First-principles data

| crystal | symmetry | system | theory | magnetic moment [μB/atom] |
|---|---|---|---|---|
| VWO5 | Pmn21 | under an applied pressure of 6 GPa | DFT (PBEsol) | 0.11 |